Computed values

Formula & Space group & Theory & E_form [eV per atom] \\
\hline
BaGaAs & Cm & r²SCAN+rVV10 & -0.89 \\